1. tetragonal CoAgCu3 (space group I4mm), Cd-for-Cu substitution (next to 4 Ag, 4 Co and 4 Cu), 1/15 substitution: DFT-PBEsol lattice constant a 2.625 Å, lattice constant c 18.27 Å, mean distance from the doped site to its 12 nearest neighbours 2.706 Å, change in volume per atom 2.534 %